## Mg₄SrZn (Pmma), neutral Zn-on-Mg antisite (Zn_Mg) (next to 2 Zn), 24-atom cell, from the pure elements
DFT-r2SCAN results
energy of formation: 0.1 eV

## AsSb₂Sn₃ (I4/mmm), neutral Sb monovacancy (V_Sb), 30-atom cell, from the pure elements
SevenNet-0 (machine-learned potential) results
energy of formation: 0.3 eV

## AlHf₄N₂Zn (P-6m2), neutral N monovacancy (V_N), 32-atom cell, from the pure elements
DFT-PBEsol results
energy of formation: 4.7 eV

## BrH₂ISr₂ (P4mm), neutral interstitial Br (Brᵢ), 24-atom cell, from the pure elements
r2SCAN+rVV10 results
remark: doubtful: it includes the strain energy of another functional's geometry
energy of formation: 0.1 eV

## C₃Hf₅N₃Ti (P3m1), neutral N monovacancy (V_N) (site 1 of 3), 36-atom cell, from the pure elements
DFT-HSE06 results
remark: doubtful: it includes the strain energy of another functional's geometry
energy of formation: 2.5 eV

## HfNZr₃ (Pm-3m), neutral Zr monovacancy (V_Zr), 40-atom cell, from the pure elements
DFT-PBEsol results
remark: doubtful
energy of formation: 4.0 eV

## Ca₂CuRh₃Sb₄ (P-4m2), neutral H at an interstitial site (Hᵢ), 30-atom cell, from the pure elements
DFT-PBEsol results
energy of formation: 0.0 eV

## Au₂BiMg (P4/mmm), neutral Mg-on-Au antisite (Mg_Au), 32-atom cell, from the pure elements
PET-MAD-S 1.6 (machine-learned potential) results
energy of formation: 0.1 eV

## AlAs₂B₄P₃ (R3m), neutral Al monovacancy (V_Al), 70-atom cell, from the pure elements
MS0 results
remark: doubtful: it includes the strain energy of another functional's geometry
energy of formation: 1.0 eV

## Se₂Sr (C2/c), neutral Sr monovacancy (V_Sr), 24-atom cell, Se-rich
DFT-HSE06 results
remark: doubtful: it includes the strain energy of another functional's geometry
energy of formation: 2.4 eV

## AsFrSe₃ (P2₁), neutral Se-on-As antisite (Se_As), 30-atom cell, from the pure elements
DFT-PBEsol results
energy of formation: 0.9 eV

## La4Zn2In (R-3m), neutral In-on-La antisite (10-fold site), 28-atom cell, from the pure elements
DFT-PBEsol results
energy of formation: 0.1 eV